Simulation summary

At the DFT (PBEsol) level, Ba2CoAgC (No. 123) (P = 1.5 GPa) shows a volume of 23.3 Å³ per atom.

At the SevenNet-0+D3(BJ) (machine-learned potential) level, Pb2OFBr (No. 67) shows a volume of 21.8 Å³ per atom.